First-principles data

When CaNaClBr2 (#63) is calculated with HSE, the ΔE_f is -2.13 eV atom⁻¹.
When SiO2 (#14) (-1.6% biaxial strain in the (001) plane) is calculated with HSE06+BSE, the E_b (lowest direct exciton) is 1.252 eV and the n_BSE(589 nm) is 1.555. In experiments on unstrained SiO2 (amorphous, fused silica), the refractive index is 1.484 (at 313.2 nm). In experiments on unstrained SiO2 (α-quartz, P3121), the exciton binding energy is 0.6 eV (single crystal, approximate, absorption edge minus first exciton peak).